DFT results

hydroxylated α-Al2O3(0001) slab bearing 15.3 bridging OH per square nanometer of surface, band of the Al-O stretch of OH bonded to two Al (mixed with the bend of OH bonded to two Al; 2 modes per cell) at the reacting site after the step O-H* + O-MoF5* → (O)2MoF4* + HF (earlier: MoF6 binds at O-H and loses F as HF), slab model with a cell area of 1.4 nm² by r²SCAN+rVV10 (remark: the product may have lower forms; less sure, as it couples to atoms that were held) -> share of the named motion in the band 29 %
gas-phase dissociation ZnEt2(thf)⁺ → ZnEt2⁺ + THF, thf: tetrahydrofuran by ωB97M-V//ωB97X-D3(BJ) (remark: not checked against measurements) -> dissociation energy at 0 K 1.36 eV